With PBEsol, we obtain for the band of the Si-O stretch of OH bonded to Si (mixed with the motion of the slab's own bonds; bend of OH bonded to Si; the lower in wavenumber of 2 such; 2 modes per cell) at the reacting site after the step Mg-O-H* + HfCl4 → Mg-O-HfCl3* + HCl (earlier: MgCp2 binds at O-H and loses Cp as CpH, then H2O replaces the grafted group's Cp with OH, releasing CpH) on α-cristobalite SiO₂(101) with a single-silanol density of 4.9 nm⁻² (slab model with a cell area of 1.6 nm²) (remark: not checked against measurements; the product may have lower forms) an IR intensity per cell from the dynamic dipole normal to the surface of 250 km/mol.